According to a test of r²SCAN+U's magnetic order (no splitting calculated), FeF<sub>3</sub> (space group Fd-3m) (remark: not an altermagnet) has an average altermagnetic spin splitting (HSE06) of 0.000 eV.
At the GGA-PBEsol level, the (10-10) surface of Ti2Mn3Al (space group P63/mmc) (no spin) shows a surface energy γ of 3.14 J m-2.
According to r²SCAN+U, Cu<sub>4</sub>MgCo<sub>5</sub>O<sub>10</sub> (space group Pm) has a volume per atom of 10.1 Å³ per atom.
At the r²SCAN+rVV10 level, Y2SbTeCl (space group R3m) shows a volume per atom of 30.8 Å³ per atom.